DFT results

- Ir(CO)⁻ formation from gaseous Ir(CO)(NH<sub>3</sub>) by electron-induced dipolar dissociation with loss of NH<sub>3</sub>⁺: ωB97M-V//ωB97X-D3(BJ) (remark: not checked against measurements; unsure, as CCSD(T) disagrees; includes a large, rough spin-orbit shift) 0 K thermochemical threshold energy 10.99 eV
- gas-phase dissociative ionization e⁻ + TiCl3(NHMe) → TiCl2(NHMe) + Cl⁺ + 2 e⁻: CCSD(T)//ωB97X-D3(BJ) (remark: not checked against measurements; some of this molecule's thresholds have a large triples correction) 0 K thermochemical threshold energy 17.13 eV
- gas-phase dissociative ionization e⁻ + MoCpH(CO) → MoCp(CO)⁺ + H + 2 e⁻: r2SCAN-D4//ωB97X-D3(BJ) (remark: not checked against measurements) 0 K thermochemical threshold energy 9.13 eV
- the gas-phase dissociative electron attachment e⁻ + MoCp(CO)2(NO) → MoCp(CO)2 + NO⁻: B2GP-PLYP-D3(BJ)//ωB97X-D3(BJ) (remark: not checked against measurements) 0 K thermochemical threshold energy 3.95 eV
- dissociative electron attachment to gas-phase MnBr(CO)2 yielding Br⁻ and Mn(CO)2: ωB97M-V//ωB97X-D3(BJ) (remark: not checked against measurements) 0 K thermochemical threshold energy 0.65 eV
- the gas-phase ion-pair formation e⁻ + Ru(allyl)Cl(CO) → Ru(allyl)(CO)⁺ + Cl⁻ + e⁻: B2GP-PLYP-D3(BJ)//ωB97X-D3(BJ) (remark: not checked against measurements) 0 K thermochemical threshold energy 7.57 eV
- gas-phase EI fragmentation pathway V(SH)<sub>4</sub> + e⁻ → [V(SH)<sub>3</sub>]⁺ + SH + 2e⁻: ωB97M-V//ωB97X-D3(BJ) (remark: not checked against measurements) 0 K thermochemical threshold energy 10.80 eV
- gas-phase dissociative electron attachment e⁻ + SiMeI → SiMe + I⁻: ωB97M-V//ωB97X-D3(BJ) (remark: not checked against measurements) 0 K thermochemical threshold energy 0.14 eV